DFT results

Crystal, Case, Theory, Remark, Result
ethylenediamine-mediated aqueous-phase reaction of H2O with the silicon cluster model Si(SiH3)F2-SiH3 that breaks the Si–Si bond, "3 additional explicit H₂O, etchant at 1 mol L⁻¹, associative reaction path", ωB97M-V/SMD//B3LYP-D4, this method missed its lab check, largest free energy barrier at 25 °C measured from the reactants or any preceding minimum 40.1 kJ/mol; common logarithm of the transition-state theory (TST) rate per bond per second in 1 molar etchant at 25 °C 5.8
gas-phase dissociative ionization e⁻ + GeMeCl3 → GeMeCl2⁺ + Cl + 2 e⁻, -, PBE0-D3(BJ)//ωB97X-D3(BJ), not checked against measurements, 0 K thermochemical threshold energy 11.64 eV
"aqueous conversion of [Sr(SO4)(H2O)7] (capped square antiprismatic, singlet, ligand bound by 2 sulfuryl O) to [Sr(SO4)(H2O)6] (dodecahedral, singlet, ligand bound by 2 sulfuryl O)", "balanced by liquid water; ligand, in any protonation state: sulfate", ωB97M-V/SMD//B3LYP-D4 with 12 explicit outer waters and a learned potential's vibrations, not checked against measurements; unsure by about 10 kJ/mol, standard Gibbs free energy change at 25 °C 28.0 kJ/mol
m-HfO2, "Cr_{Hf} defect, total spin moment of 3 μB in the -1 charge state and 4 μB in the -2 charge state", HISS, one vibration describes it poorly; the host also self-traps holes; such values missed their lab check, full width at half maximum of the emission band at 0 K for hole capture at charge -2 0.48 eV